Simulation summary

HSE06 predicts that CdZnTe2 (100) (P-4m2) [zincblende (110)] with an AlSb (110) (F-43m) overlayer, coincidence cell 2 (remark: not checked against measurements) has a valence band offset ΔE_v (positive if lower in the substrate) of 0.36 eV and a conduction band offset ΔE_c (positive if lower in the substrate) of 0.38 eV.